ZrFeCo2 (R-3m) | r²SCAN | magnetization M 1.13 Bohr magnetons per atom
PuCeI$_4$ (No. 74) | r2SCAN+U | magnetic moment at the Ce site 1.50 Bohr magnetons | magnetic moment at the Pu site 5.63 Bohr magnetons
IrNi (No. 12) | r²SCAN | Fermi-level density of states 1.01 per eV per atom
VHfSc$_2$O$_6$ (No. 146) | r2SCAN+U | single-crystal elastic constant C11 303 GPa | single-crystal elastic constant C12 154 GPa | single-crystal elastic constant C13 121 GPa | single-crystal elastic constant C33 252 GPa | single-crystal elastic constant C44 87.0 GPa | single-crystal elastic constant C14 0.8 GPa
Al$_6$Au$_{12}$Cu (No. 148) | r²SCAN | copper 3d occupation number per atom 9.8 | E$_F$-referenced center of mass of the occupied Cu 3d partial DOS -2.43 eV | gold 5d occupation number per atom 9.7 | E$_F$-referenced center of mass of the occupied Au 5d partial DOS -5.17 eV | aluminum 3p occupation number per atom 2.3 | E$_F$-referenced center of mass of the occupied Al 3p partial DOS -4.62 eV
RhZrCa (No. 129) | r²SCAN | calculated E$_{gap}$ 0.00 eV
C$_{10}$H$_{14}$CuN$_2$O$_6$Se (No. 2) | r2SCAN+rVV10 | E$_f$ -0.40 eV per atom
ZnNa$_4$P$_2$ (No. 166) | r2SCAN+rVV10 shifted to the HSE06 gap | n(E ⊥ c) at 589 nm 2.42 | n (E ∥ c, λ = 589 nm) 3.20
SnLiKSe$_2$ (No. 12) | r²SCAN | r²SCAN bandgap excluding SOC 1.30 eV
Ba3Ag4Zn2 (C2/m) | r²SCAN | E$_f$ -0.26 eV per atom
Zn$_3$Cu$_3$Ni$_2$ (No. 189) | r²SCAN | average Ni Bader charge -0.30 e | average Cu Bader charge -0.01 e | average Zn Bader charge 0.21 e
IrLi (No. 187) | r²SCAN | closest Ir–Ir contact distance 2.65 Å | closest Li–Li contact distance 2.65 Å
NbUBa$_2$O$_6$ (No. 12) | HSE06 | magnitude of the largest U magnetic moment within atomic spheres 1.68 Bohr magnetons | magnitude of the largest Nb magnetic moment within atomic spheres 0.45 Bohr magnetons
C$_{26}$H$_6$F$_{10}$N$_2$ (No. 2) | r2SCAN+rVV10 | E$_f$ -0.28 eV per atom
C$_{16}$H$_{12}$Cl$_2$CuN$_2$O$_6$ (No. 2) | r2SCAN+rVV10 | shortest C–Cl distance 1.74 Å | shortest Cu–O distance 1.91 Å
La$_4$Ba$_3$O$_9$ (No. 146) | r2SCAN shifted to the HSE06 gap | n$_∞$ 1.94 | high-frequency dielectric constant ε$_∞$ 3.75 | RI at 589 nm 1.98 | static electronic birefringence 0.013 | birefringence at 589 nm 0.014 | Abbe value 34
Li2TaNbO6 (R3) | r²SCAN | electron band mass 1.80 m_e
ordered LaRh$_2$Sb$_{1.5}$As$_{0.5}$ (No. 115) | r²SCAN | volume 21.1 Å^3/atom
CH$_3$NH$_3$SnI$_3$ (No. 6) | r2SCAN shifted to the HSE06 gap + spin-orbit coupling | n$_∞$ 2.85 | high-frequency dielectric constant ε$_∞$ 8.14 | RI at 589 nm 2.81 | static electronic birefringence 0.300 | birefringence at 589 nm 0.142 | energy at which direct absorption first reaches 1 per micrometre 0.48 eV
Ir$_6$ZrMg$_5$ (No. 65) | r²SCAN | interband part of Im ε(ω) at a photon energy of 3 eV 11 | interband part of Im ε(ω) at a photon energy of 5 eV 8.6
Y3Ni3Al (Cmcm) | r²SCAN | yttrium 4d occupation number per atom 2.1 | E$_F$-referenced center of mass of the occupied Y 4d partial DOS -2.05 eV | nickel 3d occupation number per atom 8.9 | E$_F$-referenced center of mass of the occupied Ni 3d partial DOS -1.99 eV | aluminum 3p occupation number per atom 2.5 | E$_F$-referenced center of mass of the occupied Al 3p partial DOS -2.57 eV
NaPtTeO6 (P-31c, trigonal) | HSE06 | magnitude of the largest Pt magnetic moment within atomic spheres 0.33 Bohr magnetons | magnitude of the largest O magnetic moment within atomic spheres 0.20 Bohr magnetons
SnSbP$_2$ (No. 166) | r²SCAN | single-crystal elastic constant C11 132 GPa | single-crystal elastic constant C12 47.3 GPa | single-crystal elastic constant C13 59.4 GPa | single-crystal elastic constant C33 123 GPa | single-crystal elastic constant C44 55.4 GPa | single-crystal elastic constant C14 17.5 GPa
ordered BaZn$_2$Sn$_{0.5}$Si$_{1.5}$ (No. 115) | r²SCAN | Fermi-level density of states 0.15 per eV per atom
Sr3LaCr2Mo2O12 (Pm) | r2SCAN+U | shortest Mo–O distance 1.90 Å | shortest Cr–O distance 1.94 Å | shortest La–O distance 2.43 Å | shortest Sr–O distance 2.51 Å
CuPdSr$_2$As$_4$ (No. 38) | r²SCAN | palladium 4d occupation number per atom 9.3 | E$_F$-referenced center of mass of the occupied Pd 4d partial DOS -3.65 eV | copper 3d occupation number per atom 9.7 | E$_F$-referenced center of mass of the occupied Cu 3d partial DOS -3.31 eV | arsenic 4s occupation number per atom 1.8 | E$_F$-referenced center of mass of the occupied As 4s partial DOS -11.05 eV
LaCo4Sn6 (I-42m) | r²SCAN | calculated band gap in the presence of spin-orbit coupling 0.00 eV
Zn$_3$Ag (No. 194) | r²SCAN | mean interband ε″ (800–2500 nm) 9.3
Zn$_2$AgMn (No. 225) | r²SCAN | wavelength of the dip in R(λ) 510 nm | dip reflectance 36 %
CmIr$_3$P (No. 107) | r²SCAN | ħω_p (intraband, unscreened) 3.44 eV | unscreened plasma energy (minimum over polarisation directions) 2.69 eV | lowest bulk plasmon energy 17.23 eV | total solar absorptance of an opaque surface 41 % | VLT (10 nm film) 21 % | bandwidth of hyperbolic dispersion 0.00 eV
PdRhMo (No. 107) | r²SCAN | real part of the dielectric function at 633 nm -11 | Im(ε) at 633 nm 31
YGeSe (No. 139) | r²SCAN | reflectivity at 450 nm 32 % | reflectivity at 550 nm 42 % | reflectivity at 633 nm 53 % | reflectivity at 650 nm 54 %